Simulation summary

LAK on r2SCAN geometries run on amorphous Ga-Zn oxide (Ga:Zn = 1:1), Zn atom (neighbours O at 1.90, 1.95 and 2.04 Å; nearest metal Ga at 2.68 Å; 2.38 Å from the defect) at an O vacancy (charge +1; the missing O was bonded to 2 Ga and 1 Zn; nearest metals Ga at 1.6 Å, Ga at 2.0 Å, Zn at 2.4 Å, Zn at 3.1 Å and Zn at 3.2 Å) (remark: not checked against measurements; a learned potential made the glass; the isotropic part lacks core polarization; this form is never the stable one in HSE06) finished: ⁶⁷Zn isotropic hyperfine parameter A_iso = 130 MHz, ⁶⁷Zn hyperfine tensor eigenvalue closest to zero = 116 MHz, intermediate-magnitude principal value of the ⁶⁷Zn hyperfine tensor = 120 MHz, principal ⁶⁷Zn hyperfine coupling constant of largest magnitude = 154 MHz
HSE06 on r2SCAN geometries run on amorphous In-Zn oxide (In:Zn = 1:3), Zn atom (neighbours O at 1.93 and 1.93 Å; H at 1.66 Å; nearest metal Zn at 2.58 Å; 1.64 Å from the defect) at an O vacancy holding one H (charge 0; as H on metal; the missing O was bonded to 1 In and 3 Zn; nearest metals Zn at 1.6 Å, In at 2.1 Å, Zn at 2.1 Å, Zn at 2.1 Å and Zn at 3.1 Å) (remark: not checked against measurements; a learned potential made the glass; it may ionize in a larger cell; the isotropic part lacks core polarization; this form is never the stable one in HSE06) finished: ⁶⁷Zn isotropic hyperfine parameter A_iso = 112 MHz, ⁶⁷Zn hyperfine tensor eigenvalue closest to zero = 102 MHz, intermediate-magnitude principal value of the ⁶⁷Zn hyperfine tensor = 105 MHz, principal ⁶⁷Zn hyperfine coupling constant of largest magnitude = 129 MHz
DFT (r2SCAN) run on amorphous Ga-Zn oxide (Ga:Zn = 1:5), Zn atom (neighbours O at 1.91, 1.96, 1.98 and 2.19 Å; nearest metal Zn at 2.87 Å; 4.74 Å from the defect) at an O vacancy holding one H (charge 0; as H on metal; the missing O was bonded to 1 Ga and 3 Zn; nearest metals Zn at 1.6 Å, Ga at 1.9 Å, Zn at 2.3 Å, Zn at 2.3 Å and Ga at 3.2 Å) (remark: not checked against measurements; a learned potential made the glass; it may ionize in a larger cell; the isotropic part lacks core polarization; this form is never the stable one in HSE06) finished: ⁶⁷Zn isotropic hyperfine parameter A_iso = 13.4 MHz, ⁶⁷Zn hyperfine tensor eigenvalue closest to zero = 12.8 MHz, intermediate-magnitude principal value of the ⁶⁷Zn hyperfine tensor = 13.5 MHz, principal ⁶⁷Zn hyperfine coupling constant of largest magnitude = 14.0 MHz
HSE06 on r2SCAN geometries run on amorphous In-Ga-Zn-O (In:Ga:Zn = 1:3:6), Zn atom (neighbours O at 1.88, 1.93 and 2.00 Å; nearest metal Zn at 2.63 Å; 1.56 Å from the defect) at an O vacancy with one H 4.0 Å away (charge 0; as H on metal; the missing O was bonded to 1 Ga and 3 Zn; the metals nearest to the vacant site are Zn at 1.6 Å, Zn at 1.7 Å, Zn at 1.8 Å, Zn at 3.5 Å and Zn at 3.5 Å) (remark: not checked against measurements; a learned potential made the glass; the isotropic part lacks core polarization; this form is never the stable one in HSE06) finished: ⁶⁷Zn isotropic hyperfine parameter A_iso = 65.2 MHz, ⁶⁷Zn hyperfine tensor eigenvalue closest to zero = 52.6 MHz, intermediate-magnitude principal value of the ⁶⁷Zn hyperfine tensor = 60.6 MHz, principal ⁶⁷Zn hyperfine coupling constant of largest magnitude = 82.3 MHz
DFT (r2SCAN) run on amorphous InGaZnO4 of low density (4.75 g/cm³), Zn atom (neighbours O at 1.89, 1.95 and 2.23 Å; nearest metal Zn at 2.74 Å; 4.93 Å from the defect) at an O vacancy holding one H (charge 0; as H on metal; the missing O was bonded to 1 In and 3 Zn; nearest metals Zn at 1.8 Å, Zn at 1.9 Å, In at 2.1 Å, Zn at 2.3 Å and Zn at 3.4 Å) (remark: not checked against measurements; a learned potential made the glass; the isotropic part lacks core polarization; this form is never the stable one in HSE06) finished: ⁶⁷Zn isotropic hyperfine parameter A_iso = 173 MHz, ⁶⁷Zn hyperfine tensor eigenvalue closest to zero = 161 MHz, intermediate-magnitude principal value of the ⁶⁷Zn hyperfine tensor = 168 MHz, principal ⁶⁷Zn hyperfine coupling constant of largest magnitude = 189 MHz
DFT (r2SCAN) run on amorphous GaZnO_x (Ga/Zn = 2/1), Zn atom (neighbours O at 1.88, 1.88 and 1.91 Å; nearest metal Ga at 2.75 Å; 1.91 Å from the defect) at an O vacancy (charge +1; the missing O was bonded to 2 Ga and 1 Zn; nearest metals Ga at 1.8 Å, Zn at 1.9 Å, Ga at 2.2 Å, Ga at 2.7 Å and Zn at 3.3 Å) (remark: not checked against measurements; a learned potential made the glass; the isotropic part lacks core polarization; this form is never the stable one in HSE06) finished: ⁶⁷Zn isotropic hyperfine parameter A_iso = 42.3 MHz, ⁶⁷Zn hyperfine tensor eigenvalue closest to zero = 32.6 MHz, intermediate-magnitude principal value of the ⁶⁷Zn hyperfine tensor = 34.8 MHz, principal ⁶⁷Zn hyperfine coupling constant of largest magnitude = 59.3 MHz
HSE06 on r2SCAN geometries run on amorphous In-Ga-Zn-O (In:Ga:Zn = 1:2:1), Zn atom (neighbours O at 2.01, 2.04 and 2.13 Å; H at 1.76 Å; nearest metal Ga at 2.69 Å; 1.72 Å from the defect) at an O vacancy holding one H (charge 0; as H on metal; the missing O was bonded to 2 Ga and 1 Zn; nearest metals Zn at 1.7 Å, Ga at 1.9 Å, Ga at 1.9 Å, Ga at 3.1 Å and Zn at 3.3 Å) (remark: not checked against measurements; a learned potential made the glass; it may ionize in a larger cell; the isotropic part lacks core polarization; this form is never the stable one in HSE06) finished: ⁶⁷Zn isotropic hyperfine parameter A_iso = 155 MHz, ⁶⁷Zn hyperfine tensor eigenvalue closest to zero = 146 MHz, intermediate-magnitude principal value of the ⁶⁷Zn hyperfine tensor = 148 MHz, principal ⁶⁷Zn hyperfine coupling constant of largest magnitude = 170 MHz
HSE06 on r2SCAN geometries run on amorphous In-Ga-Zn-O (In:Ga:Zn = 1:4:1), Zn atom (neighbours O at 1.95, 1.97, 2.03 and 2.07 Å; nearest metal Zn at 2.93 Å; 5.41 Å from the defect) at an O vacancy holding one H (charge 0; as H on metal; the missing O was bonded to 1 In and 2 Ga; nearest metals Ga at 1.7 Å, In at 2.2 Å, Ga at 2.9 Å, Ga at 3.2 Å and Ga at 3.6 Å) (remark: not checked against measurements; a learned potential made the glass; it may ionize in a larger cell; the isotropic part lacks core polarization; this form is never the stable one in HSE06) finished: ⁶⁷Zn isotropic hyperfine parameter A_iso = 29.4 MHz, ⁶⁷Zn hyperfine tensor eigenvalue closest to zero = 26.8 MHz, intermediate-magnitude principal value of the ⁶⁷Zn hyperfine tensor = 28.0 MHz, principal ⁶⁷Zn hyperfine coupling constant of largest magnitude = 33.4 MHz
LAK on r2SCAN geometries run on amorphous In-Ga-Zn-O (In:Ga:Zn = 4:2:3), Zn atom (neighbours O at 1.88, 2.12 and 2.12 Å; H at 1.57 Å; nearest metal In at 2.83 Å; 1.57 Å from the defect) at an O vacancy holding one H (charge 0; as H on metal; the missing O was bonded to 3 In and 1 Zn; nearest metals In at 1.9 Å, In at 2.4 Å, Zn at 2.5 Å, In at 2.6 Å and Zn at 3.6 Å) (remark: not checked against measurements; a learned potential made the glass; it may ionize in a larger cell; the isotropic part lacks core polarization; this form is never the stable one in HSE06) finished: ⁶⁷Zn isotropic hyperfine parameter A_iso = 52.1 MHz, ⁶⁷Zn hyperfine tensor eigenvalue closest to zero = 48.9 MHz, intermediate-magnitude principal value of the ⁶⁷Zn hyperfine tensor = 50.4 MHz, principal ⁶⁷Zn hyperfine coupling constant of largest magnitude = 56.8 MHz